DFT results

| crystal | space group | system | functional | remark | surface energy per unit area [J/m^2] | experiment |
|---|---|---|---|---|---|---|
| cadmium(II) oxide | I4/mcm | (100) slab, 7.6 Å film | hybrid DFT (HSE06) | - | 0.54 | CdO (Fm-3m): mean surface energy = 0.5 J/m² (rough surface enthalpy from heat of dissolution of powder, heat of solution calorimetry) |
| LaAgSb2 | P4/nmm | (100) surface, 6.6 Å film | DFT (r2SCAN) | - | 0.99 | - |
| pyrite palladium pernitride | Pa-3 | (110) slab, 3.4 Å film | DFT (LDA) | doubtful: it includes the strain energy of another functional's geometry | 0.57 | - |
| molybdenum ruthenium germanide MoRuGe4 | P2_1/m | (100) slab, 18.9 Å film | OFR2 | doubtful: it includes the strain energy of another functional's geometry | 1.26 | - |